Simulation summary

Q: What does r²SCAN give for Si-site Be neighboring Si-site B in 4H-silicon carbide (4H structure, charge state -1, at the silicon site coordinated by 4 carbon atoms at 1.89 to 1.90 Å) (remark: such values missed their lab check)?
A: The C 1s XPS binding energy shift from the pristine host (initial-state approximation, one atom 3.2 Å away from the defect center) is -1.02 eV, the Si 2p XPS binding energy shift from the pristine host (initial-state approximation, one atom 3.2 Å away from the defect center) is -0.53 eV, the Si 2p XPS binding energy shift from the pristine host (initial-state approximation, one atom 3.3 Å away from the defect center) is -0.52 eV, the Si 2p XPS binding energy shift from the pristine host (initial-state approximation, one atom 3.4 Å away from the defect center) is -0.45 eV, the C 1s XPS binding energy shift from the pristine host (initial-state approximation, one atom 3.4 Å away from the defect center) is 0.39 eV and the Si 2p XPS binding energy shift from the pristine host (initial-state approximation, one atom 3.8 Å away from the defect center) is -0.41 eV.

Task: estimate the r²SCAN result for substitutional S neighboring substitutional S in cubic diamond (carbon) (charge state -2) (remark: such values missed their lab check; one k-point can split like atoms by about 0.3 eV).
Answer: initial-state C 1s core-level binding energy shift relative to the pristine crystal, averaged over 2 atoms at 2.8 Å from the defect center (lower value of 2 inequivalent site types at that distance) -2.60 eV, initial-state C 1s core-level binding energy shift relative to the pristine crystal for an atom 2.8 Å from the defect center (higher value of 2 inequivalent site types at that distance) -1.58 eV, C 1s XPS binding energy shift from the pristine host (initial-state approximation, one atom 3.2 Å away from the defect center) -1.38 eV, C 1s XPS binding energy shift from the pristine host (initial-state approximation, one atom 3.3 Å away from the defect center) -2.08 eV and C 1s XPS binding energy shift from the pristine host (initial-state approximation, one atom 4.3 Å away from the defect center) -4.02 eV